Simulation summary

We ran transition-state theory on optB88-vdW//r2SCAN+rVV10 on the reaction [C2H5O]* + MoF6 → F* + [C2H5O]MoF5 at a full inhibitor layer of ethanol (bound by EtOH + OH* → C2H5O* + H2O; 3.4 per nm²), less one molecule per cell, on amorphous SiO<sub>2</sub> with 4.1 OH per 100 Å² of surface (supercell area 1.45 nm², p<sub>gas</sub> = 10 Pa) (remark: not checked against measurements; one patch of a glass that a learned potential made; the slab has a lower form; with estimated vibrations) and found that its base-10 logarithm of the unimolecular rate constant from the adsorbed state in s⁻¹ at 400 °C is 1.5.